* NdRh2B2C (I4/mmm), neutral C vacancy, C-rich: r2SCAN energy of formation -0.1 eV
* (100) Bi4Au3Nd3 surface (I-43d, No. 220), a half-occupied layer of Nd2Au2 termination above 2 Bi, from the bulk band edges: HSE06 (remark: 4f levels left out) ionization potential 4.2 eV